Simulation summary

crystal; case; method; remark; segregation energy relative to the middle of the film (negative if favorable) [eV per N]
unsupported (0001) film of hexagonal (P-3m1) La2O3, 6 cation layers thick; indexed on a 3.9 × 3.9 × 6.1 Å cell, 2×2 cell, bare, doped with 2 N for O and 1 O vacancy per 53 Å² cell, dopants in the outermost cation layer; r2SCAN on r2SCAN+rVV10 geometries; the same calculation in r2SCAN+rVV10 missed its lab check; -0.204